Calculated properties

At the WC level, tetragonal ordered Hf0.25Zr0.75O2 (#121) shows a ΔH_mix relative to HfO2 (P42/nmc) and ZrO2 (P42/nmc) of 0.166 meV per atom. At the TM level, tetragonal ordered Hf0.5Zr0.5O2 (#88) shows a ΔH_mix relative to HfO2 (P42/nmc) and ZrO2 (P42/nmc) of 0.948 meV per atom.